Computed values

Formula	Space group	Method	Result
Zr3VF15	R-3c, no. 167	r2SCAN+U	effective mass of holes in the a–b plane 45 m_0
ZrTi3Au4	P4mm	r2SCAN	real permittivity ε′ at 633 nm 3.2; ε2 at 633 nm 26
Ag4MnSe4	I-42m, no. 121	r2SCAN	Mn–Se nearest-neighbor distance 2.38 Å; Ag–Se nearest-neighbor distance 2.55 Å
HfTiC	C2/m, no. 12	r2SCAN	L* value 73; color coordinate a* 1; b* coordinate in CIELAB colour space 8; chroma in the CIE L*a*b* colour space 8